MgZnGa3AlO8 in R3m was studied in DFT-PBEsol, where its alloy formation enthalpy from the R-3m parent compounds Zn2Ga3AlO8 and Mg2Ga3AlO8 equals -1.718 meV/atom.